DFT results

crystal  symmetry  case  theory  remark  result
t-phase Hf0.5Zr0.5O2 (P42/nmc) with 12.5% Lu (cation-site basis) and 3.12% compensating O vacancies (O-site basis)  -  zero stress, one Hf14Zr14Lu4O62 special quasirandom structure (SQS)  r2SCAN+rVV10  -  average Bader charge of Lu 2.23 e; average Bader charge of Hf 2.73 e; average Bader charge of Zr 2.70 e; average Bader charge of O -1.37 e
clean (111) surface of copper  -  reaction RuO4 → RuO3* + O* at a full inhibitor layer of hexafluoroacetylacetone (enol) (bound by Hhfac → C5HO2F6* + ½ H2; 2.7 per nm²), less one molecule per cell,, 1.48 nm² surface unit cell  rev-vdW-DF2//r2SCAN+rVV10  not checked against measurements; the inhibitors move aside, over an unknown barrier  ΔEr for forming the adsorbed products from the non-interacting reactants -2.12 eV
amorphous mixed oxide of indium, gallium and zinc in the atomic proportions 5:1:3  -  O atom (bonded to 2 In and 2 Zn at 1.99 to 2.29 Å), pristine, quenched model 3  r²SCAN  such values missed their lab check; a learned potential made the glass  ¹⁷O C_Q 2.29 MHz; quadrupolar asymmetry parameter ηQ 0.82
parallel bilayer of H-MoTe2 with its upper layer shifted 5/12 of the cell's long diagonal from AbA AbA stacking  -  under a vertical pressure of 4 GPa, sites lettered from the bottom, anions in capitals, AbA BcB is at 1/3  r2SCAN+rVV10  not checked against measurements  generalized stacking fault energy (enthalpy) relative to AbA BcB 29.19 meV per unit cell; interlayer distance between facing atomic planes 3.202 Å; electrostatic potential jump from the vacuum below to the vacuum above -69.0 mV
the aqueous cleavage of the Si-N bond of SiH(OH)2-NHSiH3 (a cluster model of silicon nitride) by OH⁻  -  3 further explicit waters, etchant at 1 mol/L, an alternative to the lowest path found, associative path  PBE0-D3(BJ)/SMD//B3LYP-D4  this method missed its lab check; ωB97M-V's Si-N barriers are far below those from measured etch rates  Gibbs free energy barrier at 25 °C (largest rise from the reactants or any preceding minimum) 50.5 kJ mol⁻¹
RuAl  Pm-3m  free-standing 2.95 nm thick (110) film, 14 atomic layers, with 7.9 H atoms/nm² adsorbed in an ordered layer on the top face  RPBE on rescaled r2SCAN geometries  not checked against measurements  E_ads per H atom (vs. ½ H2, negative = exothermic, ZPE excluded) -0.58 eV
HfO2(-111) (monoclinic, hydroxylated, 2.3 terminal OH nm⁻² + 2.3 bridging OH nm⁻²)  -  O atom (in C5MoO5; bonded to C; O-C 1.14 Å; one of 2 alike) of the adsorbed product of the step Mo(CO)6 → Mo(CO)5* + CO, at a coverage of 0.76/nm²  PBEsol ΔSCF on r2SCAN+rVV10 geometries  its lab check passed, but had no case like this; the product may have lower forms  oxygen 1s ionisation energy referred to the adsorbate-free surface's vacuum level after calibration against a single measured line 538.59 eV; O 1s binding energy shift relative to the substrate peak 3.24 eV
formation of SiClF2* and an adsorbed fluorine atom from SiClF3* on silicon-terminated C49-type TiSi2(021) (Miller indices for a < c < b)  -  -  rev-vdW-DF2  not checked against measurements  reaction energy with each species adsorbed separately -0.49 eV
Zn2SnO4  No. 91  lanthanum on the zinc site (LaZn), 4c Wyckoff site, 4 O neighbors at an average of 1.99 Å, chemical potentials referenced to the elemental phases (Δμi = 0)  rev-vdW-DF2 with HSE06 band edges  not converged with the cell's size; not checked against measurements  defect formation energy with EF halfway between the VBM and CBM -4.57 eV; thermodynamically stable charge state at EF = E_VBM + Eg/2 1 e
HfSiO4  I41/amd  interstitial H next to interstitial H, charge -2, C2 symmetry  RPBE at r2SCAN's lattice  -  2nd shortest H–Si bond length at the defect 1.572 Å; shortest H–Si bond length at the defect 1.572 Å
gas-phase reaction SiI3N(CH3)2 → SiI3NCH3 + CH3  -  -  rev-vdW-DF2//PBE0-D3(BJ)  not checked against measurements; a structure keeps a stray imaginary mode  enthalpy change for the reaction at 298 K 341.4 kJ mol⁻¹
alpha-As2Te3  -  tin on the tellurium site (SnTe), 4i site, CN = 3 (As), mean d = 2.80 Å  HSE06  a charge may not be stable; unreliable, as a larger cell changes the relaxation energy greatly; this method missed its lab check on levels  Franck–Condon relaxation energy on hole trapping by the -1 charge state 0.33 eV; average phonon energy for hole capture in charge state -1 7 meV